Simulation summary

Q: What does PBEsol ΔSCF on r2SCAN+rVV10 geometries give for a surface Ir atom (bonded to 9 Ir, and to C of the adsorbate; 1.0 Å below the adsorbate-free surface's top heavy atom) beside reacted W(CO)6 (split into C4O4W (on Ir and O) and 2 × CO (on Ir)) on Ir(111)-(2×2)-O (θ = 1/4, fcc sites) (coverage 0.98 per nm²) (remark: its lab check passed, but had no case like this; other products may be lower)?
A: The Ir 4f7/2 core-electron binding energy (CEBE) from EF on a scale anchored to one measured line is 60.53 eV and the XPS chemical shift of Ir 4f7/2 from the substrate component is -0.27 eV.